DFT results

| crystal | system | theory | remark | transition level above valence band of 4H-SiC (+1/0) [eV] | transition level below conduction band of 4H-SiC (+1/0) [eV] | transition level above valence band of amorphous SiO2 (+1/0) [eV] | transition level below conduction band of amorphous SiO2 (+1/0) [eV] |
|---|---|---|---|---|---|---|---|
| silicon on the carbon site near the interface of nitrided SiO₂ on 4H-SiC(11-20) | site coordinated to 4 Si in the 4H-SiC layer, at a distance of 3.8 Å from interface 2 | DFT-HSE06 | one site in one model; this method missed its lab check | 0.45 | 2.69 | 3.04 | 4.43 |